Calculated properties

A Sb(Si) center in 4H-silicon carbide in P6_3mc, hexagonal (polytype 4H, h site of the Si sublattice, defect charge +1) was studied in r2SCAN, where its d(Sb–C) for the 4 closest C atoms equals 2.06 Å and its radial force constant kr between Sb and each of its 4 nearest C neighbours equals 13.5 eV/Å².